Computed values

Compound; Functional; Remark; Formation energy (against Ti(s), HI(g) and H2(g)) [eV]
TiI2(ads) on TiSi2(021) (C49 structure, Si termination, a < c < b); rev-vdW-DF2; this method missed its lab check; -4.17